DFT results

W(110)–monoclinic HfO$_{2}$(010)–W(110) junction with O added at an areal density of 5.6 nm⁻², interstitial O (1.3 Å outside the electrode's outer plane; nearest its centre are O at 0.0 Å, W at 2.1 Å and W at 2.1 Å) in a stack by PBEsol on r2SCAN geometries (remark: atoms' shifts narrowly missed their lab check; one small model of the interface) => defect-induced initial-state W 4f binding-energy shift averaged over 2 atoms 2.1 Å from the defect center 0.28 eV, defect-induced initial-state W 4f core-level shift for one atom 2.2 Å from the defect center 0.35 eV, defect-induced initial-state Hf 4f core-level shift for one atom 2.3 Å from the defect center 0.47 eV, defect-induced initial-state O 1s core-level shift for one atom 2.4 Å from the defect center -0.22 eV, defect-induced initial-state O 1s core-level shift for one atom 2.5 Å from the defect center -0.01 eV, defect-induced initial-state O 1s core-level shift for one atom 2.6 Å from the defect center 0.32 eV